DFT results

One impact of a neutral 25 eV Ar atom on Si(111), with one H on each top Si atom, after 7.8 exchanges per nm² of H for Cl (incident along the normal, on a line that passes 1.72 Å from Cl 2.1 Å above the top and 1.72 Å from Si at the top, slab at 0 K) was studied in RPBE on r2SCAN geometries (remark: not checked against measurements; one trajectory, not a mean), where its irreversible energy change: relaxed slab with the Ar and all ejecta at rest, over the untouched slab and the free projectile equals 6.71 eV.